Computed values

- Hf2PtS4Se2 in P3m1: rVV10 (remark: without LO-TO splitting) highest Γ-point phonon frequency 313 cm-1
- Pb2GaNbO6 in I4/m: MACE-MPA-0+D3(BJ) (machine-learned potential) (remark: without LO-TO splitting) highest Γ-point phonon frequency 764 cm-1